r2SCAN meta-GGA gives tellurium on the antimony sublattice at the Sb-core 30° Shockley partial dislocation in cubic AlSb [F-43m] (Burgers vector 1/6⟨112⟩, line along ⟨110⟩, glide plane (111), core structure: glide set, with its core atoms paired along the line, one defect per 17.5 Å of line) a distance from Te to its nearest atom (at the core, charge -1) of 2.63 Å, a Löwdin charge of Te (at the core, charge -1) of -0.04 e, a distance of its best site from the core's centre (charge -1) of 1.1 Å and an excess Voronoi volume of its best site in the clean core (charge -1) of 8.3 %.